Computed values

Ga-Zn-O in the amorphous phase (Ga:Zn at. ratio 1:1), O atom (bonded to 2 Ga and 1 Zn at 1.88 to 1.96 Å), defect-free, melt-quenched sample 1 by HSE06 on r2SCAN geometries (remark: such values missed their lab check; a learned potential made the glass) → ¹⁷O quadrupole coupling constant (C_Q) 4.42 MHz
clean Ru(0001), bis(diethylamino)silane adsorbed on a full inhibitor layer of (dimethylamino)trimethylsilane (bound by SiMe3(NMe2) → SiC5H14N* + ½ H2; 1.9 per nm²), 1.57 nm² periodic slab, gas held at 10 Pa by transition-state theory on r2SCAN+rVV10 (remark: not checked against measurements; it binds more strongly between the inhibitors; with estimated vibrations) → lg θeq for molecular adsorption at 250 °C, with no reactions considered -10.5
(110) surface of tungsten carrying 3.5 Cl per nm² on the terrace, etch step *WOCl + *Cl → WOCl2(g) (the W is an adatom, and takes Cl from the terrace), 1.13 nm² surface cell by r2SCAN+rVV10 (remark: not checked against measurements; the open-shell product is less sure) → overall reaction energy to the desorbed products 6.34 eV, E_des(product) 5.24 eV, negative of the adsorption energy of the gaseous product in its most stable adsorbed form found 5.52 eV
amorphous SiO2 with 4.1 OH per nm², reaction O-H* + MoOCl4 → O-MoCl4(OH)*, 1.45 nm² cell by HSE06-D3(BJ)//r2SCAN+rVV10 (remark: not checked against measurements; one patch of a glass that a learned potential made; the product is barely a minimum; the slab has a lower form) → energy of the adsorbed products relative to the separated reactants 0.01 eV
aluminium nitride, antimony substitutional on aluminum (Sb_Al), net charge -2 e by r²SCAN → radial distance R of the 2 nearest N atoms from Sb 2.17 Å, Sb–N stretching force constant for the 2 nearest N neighbors 8.3 eV/Å², Sb–N distance (3rd nearest N atom) 2.48 Å, Sb–N stretching force constant for the 3rd nearest N atom 1.9 eV/Å², 4th shortest Sb–N interatomic distance 2.81 Å, spring constant along the line from antimony to the 4th closest nitrogen atom 1.8 eV/Å²
N_O defect in a-In-Ga-O (In/Ga = 1/5), fourfold oxygen site, bonds before substitution 1.91, 2.06 and 2.07 Å to Ga and 2.33 Å to In, εF at the CBM, ½N2 and ½O2 as references by HSE06 (relaxed in HSE06) (remark: a learned potential made the glass; not checked against measurements, and a related check on crystals missed; one site in one model) → defect formation energy, q = +1 6.34 eV, defect formation energy, q = 0 4.94 eV, defect formation energy, q = -1 3.01 eV
clean Si0.75Ge0.25(001)-2×1, band of the Si-Ge stretch of GeH3 bonded to Si (mixed with the motion of the slab's own bonds; one mode per cell) at the reacting site after the step GeH4(g) → GeH3* + H* (at the two atoms of one dimer (bare Si and bare Si)), cell area 2.4 nm² by GGA-PBEsol (remark: the product may have lower forms) → average length of the stretching bonds 2.376 Å
amorphous Si3N4 with 4.3 × 10¹⁴ F/cm² and 4.3 × 10¹⁴ NH/cm², aniline adsorbed, 1.16 nm² supercell by transition-state theory on optB88-vdW//r2SCAN+rVV10 (remark: not checked against measurements; one patch of a glass that a learned potential made; the slab has a lower form) → Arrhenius desorption activation energy of the intact molecule at 250 °C 0.85 eV, log10 of the molecular desorption rate constant in s⁻¹ at 150 °C 8.2, log10 of the molecular desorption rate constant in s⁻¹ at 250 °C 10.2, log10 of the molecular desorption rate constant in s⁻¹ at 350 °C 11.5, log10 of the molecular desorption rate constant in s⁻¹ at 450 °C 12.4
the aqueous cleavage of the Si-O bond of Si(OH)F2-OSiH3 (a cluster model of SiO2) by F⁻, 6 further explicit waters, etchant at 1 mol/L, associative path by LC-ωPBE-D3(BJ)/SMD//B3LYP-D4 (remark: this method missed its lab check) → overall free-energy barrier ΔG‡ (25 °C, largest climb from the reactants or any earlier minimum) 45.5 kJ mol⁻¹, log10 k (Eyring, per bond, k in s⁻¹, 25 °C, 1 M etchant) 4.8
Cl adsorbed on clean Al(111), coverage 14.5 nm⁻², reaction HCl(g) → Cl(surface) + 1/2 H2(g), 0.83 nm² surface cell by RPBE//r2SCAN+rVV10 (remark: r2SCAN+rVV10 missed its lab check; a rebuilt layer, which a real surface needn't reach) → average reaction energy from zero to this coverage -0.94 eV
gaseous IrMe, name: methyliridium by CCSD(T)//ωB97X-D3(BJ) (remark: not checked against measurements) → first vertical ionization energy 8.35 eV, IE_ad 8.33 eV, vertical electron affinity EA_v 1.16 eV, EA_ad 1.21 eV, anion vertical electron detachment energy (VEDE) 1.20 eV
wurtzite AlN alloyed with Dy at 16.7% of the cation sites, zero stress, one Al40Dy8N48 special quasirandom structure (SQS) by GGA-PBEsol (remark: the same calculation in r2SCAN+rVV10 missed its lab check) → electromechanical coupling factor kt² 10.3 %
Ga-Zn-O in the amorphous phase (Ga:Zn at. ratio 1:2), O atom (bonded to 4 Zn; 3.12 Å from the defect) at interstitial H (charge -1; as H on metal; nearest metals Zn at 1.7 Å, Zn at 1.7 Å, Zn at 2.6 Å, Ga at 2.6 Å and Zn at 3.4 Å) by r²SCAN (remark: not checked against measurements; a learned potential made the glass; usually not the lowest form at this charge; without the cell's charged background, about 0.2 eV higher per unit of positive charge; with the core hole its sign may differ) → ΔEB(O 1s, initial state) with respect to the pristine-film O average 0.20 eV, defect-induced initial-state shift in the O 1s binding energy of the same atom -0.11 eV
*SiH2I → *SiH2 + *I over Cu(111) by rev-vdW-DF2 (remark: this method missed its lab check) → transition-state energy relative to the adsorbed reactant 0.00 eV
rhombohedral LuHCl in R-3m, r2SCAN lattice parameters and atomic positions by LAK (remark: without dispersion, so weakly bound layers or chains may lie too far apart) → average Fermi velocity 4.02 ×10⁵ m/s
aqueous [NbOF2(OH)2(H2O)]⁻, distorted octahedral, singlet by B3LYP-D4/C-PCM with no outer waters → O–H distance for the bond involving the most positive hydrogen atom 0.970 Å, vibrational ZPE 144.6 kJ mol⁻¹, ligancy of Nb 6